Simulation summary

According to r2SCAN, CuAuO₂ in C2/m, #12 has a size of the spin moment per copper atom with spin-orbit interaction included of 0.20 μ_B and a total spin magnetic moment with spin-orbit coupling of 0.30 μB per formula unit.